| crystal | space group | theory | result |
|---|---|---|---|
| Cu3NbO4 | I-42m, tetragonal | DFT-r2SCAN | interband part of Im ε(ω) at a photon energy of 0.5 eV 0.90; interband part of Im ε(ω) at a photon energy of 0.75 eV 0.85; interband part of Im ε(ω) at a photon energy of 1 eV 0.82; interband part of Im ε(ω) at a photon energy of 1.25 eV 0.84; interband part of Im ε(ω) at a photon energy of 1.5 eV 0.92; interband part of Im ε(ω) at a photon energy of 2 eV 1.8 |
| PbAlCl5 | C2/c, monoclinic | r2SCAN shifted to the HSE06 gap + SOC | E_onset (direct absorption, α = 1/μm) 3.24 eV; theoretical absorption threshold measured from the band-gap energy 0.01 eV; E_onset (direct absorption, α = 10/μm) 3.30 eV; direct contribution to the absorption coefficient at 589 nm 0.00 per μm; ideal solar conversion efficiency of a 0.5 micron thick PV cell without phonon-assisted absorption 2.6 % |